| formula | system | theory | remark | core-level O 1s binding-energy shift (relative to its element's mean in the defect-free film) [eV] |
|---|---|---|---|---|
| low-density a-InGaZnO₄ (ρ = 4.75 g/cm³) | O atom (neighbours Ga at 1.86 Å (which has 4 O), Ga at 1.88 Å (4 O), In at 2.16 Å (5 O)), defect-free, quenched sample 2 | HSE06 ΔSCF on r2SCAN geometries | not checked against measurements; a learned potential made the glass | 0.58 |